Calculated properties

Formula  Space group  System  Method  Remark  E$_f$ [eV atom⁻¹]  lab value
Cs4BiSbO5  Cm  -  DFT-PBEsol  -  -1.5  -
TiAuAl$_2$  P4/mmm  -  AM05+SOC  doubtful: it includes the strain energy of another functional's geometry  -0.6  -
Ca$_2$MgPt$_2$  Immm  -  DFT-r2SCAN  -  -0.9  -
TaTiRu$_6$  Pmm2  -  r²SCAN+rVV10  doubtful: it includes the strain energy of another functional's geometry  -0.2  -
Hf$_4$Ni$_4$Si$_5$Ge$_3$  Cm  -  DFT-r2SCAN  -  -0.5  -
W4AlIn3O16  P-1  -  DFT-r2SCAN  -  -2.1  -
W3SeS4Te  Cm  -  rev-vdW-DF2  -  -0.7  -
TiSi  Cmmm  -  DFT (LDA)  doubtful: it includes the strain energy of another functional's geometry  -0.6  TiSi (orthorhombic, Pnma): formation enthalpy -39.2 kcal/mol, or -0.85 eV/atom
Ge$_6$TeSe$_2$S$_3$  P1  -  PBEsol+SOC  doubtful: it includes the strain energy of another functional's geometry  -0.2  -
InSbNb$_2$O$_8$  C2  -  DFT-HSE06  -  -2.2  -
FeAg$_5$PdCu$_2$  Fmm2  -  DFT-PBEsol  -  0.1  -
TaSn3S4Se4  Pm  -  DFT (LDA)  doubtful: it includes the strain energy of another functional's geometry  -0.5  -
Fr$_4$Mg$_2$Se$_3$S  Cm  -  DFT-HSE06  -  -1.3  -
Rh$_5$In$_6$  Immm  -  PET-MAD-S 1.6 (machine-learned potential)  -  -0.5  -
Li$_2$TaO$_3$  C2/m  -  LAK  doubtful: it includes the strain energy of another functional's geometry  -2.6  -
AgHg$_2$TlS$_4$  I$\bar{4}$2m  -  DFT (LDA)  doubtful: it includes the strain energy of another functional's geometry  -0.2  -
Hf3Pt2NiAl3  P-62m  -  BLYP  -  -0.9  -
FePt$_2$Au$_3$  Cm  -  DFT-r2SCAN  -  0.0  -
LaNiRuGe$_2$  I$\bar{4}$m2  -  SevenNet-l3i5 (machine-learned potential)  -  -0.7  -
PdNi$_2$AuIn$_6$  Pm  -  vdW-DF-cx  doubtful: it includes the strain energy of another functional's geometry  -0.2  -
PdAuNiSn2  P3m1  -  DFT-HSE06  doubtful: it includes the strain energy of another functional's geometry  -0.3  -
Zr$_2$NbVO$_8$F$_2$  Cm  -  DFT-PBEsol  -  -3.1  -
CuMnBiSe$_3$  P2$_1$/m  -  r²SCAN+rVV10  not the ground state; doubtful: it includes the strain energy of another functional's geometry  -0.5  -
Cd2Zn3S3Se2  R3m  -  SG4  doubtful: it includes the strain energy of another functional's geometry  -0.6  -
BaSrRu$_2$Te$_2$O$_{12}$  C2  -  r²SCAN+rVV10  -  -1.7  -
Hf$_2$MoSi$_2$  P4/mbm  -  DFT (LDA)  -  -0.8  -
Ba$_2$SrFe$_2$PbO$_9$  P$\bar{3}$m1  -  DFT-r2SCAN  -  -2.1  -
Cu$_2$CdSiSe$_4$  Aem2  -  DFT-r2SCAN  -  -0.4  -
Sb$_6$S$_3$Se$_2$Te$_4$  Cm  nanosheet, layer number N = 1  vdW-DF3-opt1  doubtful: it includes the strain energy of another functional's geometry  -0.2  -
AsSeCl  C2/m  nanosheet, layer number N = 1  DFT-r2SCAN  doubtful: it includes the strain energy of another functional's geometry  -0.4  -
Rb$_2$AuBi  Cmcm  -  PET-OMat-S (machine-learned potential)  -  -0.4  -
Nb3Ti3Ge2Si  P-62m  -  DFT-r2SCAN  -  -0.7  -